We ran DFT-r2SCAN on Hf2RhAu6 in C2/m and found that its Hf 5d partial density of states at the Fermi level per eV per Hf atom is 0.57, its Rh 4d partial density of states at the Fermi level per eV per Rh atom is 0.36 and its Au 5d partial density of states at the Fermi level per eV per Au atom is 0.077.

When Sr3Au2Zn9 in Immm is calculated with DFT-r2SCAN, the Sr 4d partial density of states at the Fermi level per eV per Sr atom is 0.57, the Au 5d partial density of states at the Fermi level per eV per Au atom is 0.052 and the Zn 3d partial density of states at the Fermi level per eV per Zn atom is 0.005.

We ran r2SCAN+rVV10 on Ag2HgGeTe2S2 in Fmm2 and found that its Ag 4d partial density of states at the Fermi level per eV per Ag atom is 0.005, its Hg 5d partial density of states at the Fermi level per eV per Hg atom is 0.001, its Ge 4s partial density of states at the Fermi level per eV per Ge atom is 0.00, its Ge 4p partial density of states at the Fermi level per eV per Ge atom is 0.00, its Te 5s partial density of states at the Fermi level per eV per Te atom is 0.00 and its Te 5p partial density of states at the Fermi level per eV per Te atom is 0.034.

We ran DFT-r2SCAN on TiTa3Mn2 in P4/mmm and found that its Ti 3d partial density of states at the Fermi level per eV per Ti atom is 0.84, its Ta 5d partial density of states at the Fermi level per eV per Ta atom is 0.43 and its Mn 3d partial density of states at the Fermi level per eV per Mn atom is 0.32.

When Y4Rh3Pd in P4/mmm is calculated with DFT-r2SCAN, the Y 4d partial density of states at the Fermi level per eV per Y atom is 0.41, the Rh 4d partial density of states at the Fermi level per eV per Rh atom is 0.51 and the Pd 4d partial density of states at the Fermi level per eV per Pd atom is 0.16.

We ran DFT-r2SCAN on Ti4NbCo in C2/m and found that its Ti 3d partial density of states at the Fermi level per eV per Ti atom is 1.10, its Nb 4d partial density of states at the Fermi level per eV per Nb atom is 0.91 and its Co 3d partial density of states at the Fermi level per eV per Co atom is 0.33.

When ZrFeZn4 in F-43m is calculated with DFT-r2SCAN, the Zr 4d partial density of states at the Fermi level per eV per Zr atom is 0.80, the Fe 3d partial density of states at the Fermi level per eV per Fe atom is 0.65 and the Zn 3d partial density of states at the Fermi level per eV per Zn atom is 0.010.

When LuNiGa4 in Cmcm is calculated with DFT-r2SCAN, the Lu 5d partial density of states at the Fermi level per eV per Lu atom is 0.40, the Lu 4f partial density of states at the Fermi level per eV per Lu atom is 0.002, the Ni 3d partial density of states at the Fermi level per eV per Ni atom is 0.28, the Ga 4s partial density of states at the Fermi level per eV per Ga atom is 0.046 and the Ga 4p partial density of states at the Fermi level per eV per Ga atom is 0.18.

When ScTi2Te4 in C2/m is calculated with r2SCAN+rVV10, the Sc 3d partial density of states at the Fermi level per eV per Sc atom is 0.55, the Ti 3d partial density of states at the Fermi level per eV per Ti atom is 0.97, the Te 5s partial density of states at the Fermi level per eV per Te atom is 0.003 and the Te 5p partial density of states at the Fermi level per eV per Te atom is 0.048.

We ran DFT-r2SCAN on BaAu in Cmcm and found that its Ba 5d partial density of states at the Fermi level per eV per Ba atom is 0.97 and its Au 5d partial density of states at the Fermi level per eV per Au atom is 0.037.

When YPd4In in F-43m is calculated with DFT-r2SCAN, the Y 4d partial density of states at the Fermi level per eV per Y atom is 0.36, the Pd 4d partial density of states at the Fermi level per eV per Pd atom is 0.36, the In 5s partial density of states at the Fermi level per eV per In atom is 0.053 and the In 5p partial density of states at the Fermi level per eV per In atom is 0.52.

When Nb2Rh4Zn3 in C2/m is calculated with DFT-r2SCAN, the Nb 4d partial density of states at the Fermi level per eV per Nb atom is 0.59, the Rh 4d partial density of states at the Fermi level per eV per Rh atom is 0.38 and the Zn 3d partial density of states at the Fermi level per eV per Zn atom is 0.010.

We ran DFT-r2SCAN on La2AlSn in P21/m and found that its La 5d partial density of states at the Fermi level per eV per La atom is 0.65, its La 4f partial density of states at the Fermi level per eV per La atom is 0.047, its Al 3p partial density of states at the Fermi level per eV per Al atom is 0.16, its Sn 5s partial density of states at the Fermi level per eV per Sn atom is 0.007 and its Sn 5p partial density of states at the Fermi level per eV per Sn atom is 0.10.

When La3Rh2Pt7 in R-3m is calculated with DFT-r2SCAN, the La 5d partial density of states at the Fermi level per eV per La atom is 0.45, the La 4f partial density of states at the Fermi level per eV per La atom is 0.052, the Rh 4d partial density of states at the Fermi level per eV per Rh atom is 1.01 and the Pt 5d partial density of states at the Fermi level per eV per Pt atom is 0.43.

When ZrCuZn3 in P21/m is calculated with DFT-r2SCAN, the Zr 4d partial density of states at the Fermi level per eV per Zr atom is 1.21, the Cu 3d partial density of states at the Fermi level per eV per Cu atom is 0.096 and the Zn 3d partial density of states at the Fermi level per eV per Zn atom is 0.013.

We ran DFT-r2SCAN on Pr3Ni6Si2 in Im-3m and found that its Pr 5d partial density of states at the Fermi level per eV per Pr atom is 0.29, its Ni 3d partial density of states at the Fermi level per eV per Ni atom is 0.45 and its Si 3p partial density of states at the Fermi level per eV per Si atom is 0.37.